Calculated properties

Q: What does r²SCAN on HSE06 geometries give for a nickel dopant on a zinc site (Ni_{Zn}) in zincite (zinc oxide) (charge 0, spin 1, about Cs symmetry, nucleus: Zn with 4 O at 1.97 to 1.98 Å, 3.28 Å from the atom with the most spin, mean of 2 alike)?
A: The quadrupole coupling eQVzz/h of ⁶⁷Zn is 1.61 MHz and the net spin on the atom (in its Voronoi cell) is 0.000 electrons.